Simulation summary

| crystal | system | method | remark | result |
|---|---|---|---|---|
| clean (0001) surface of ruthenium | surface Ru atom (bonded to 9 Ru, and to Cl of the adsorbate; level with the adsorbate-free surface's top heavy atom; one of 3 alike) beside the adsorbed product of the step MoO2Cl2 → MoO2Cl* + Cl*, coverage = 0.99/nm2 | RPBE ΔSCF on r²SCAN+rVV10 geometries | its lab check passed, but had no case like this; the product may have lower forms | binding energy E_b of the ruthenium 3d5/2 level with respect to the Fermi energy after calibration to one experimental line 279.74 eV; Ru 3d5/2 binding energy shift relative to the substrate peak -0.26 eV |
| bare (110) face of RuAl | surface Ru atom (bonded to 6 Al and 4 Ru, and to Cl of the adsorbate; 0.1 Å above the adsorbate-free surface's top heavy atom; one of 2 alike) beside intact adsorbed BCl3, coverage = 1.00/nm2 | r²SCAN ΔSCF on r²SCAN+rVV10 geometries | its lab check passed, but had no case like this; its calibration, in a metal, may not carry over; at best metastable, as a reacted form is lower | binding energy E_b of the ruthenium 3d5/2 level with respect to the Fermi energy after calibration to one experimental line 278.68 eV |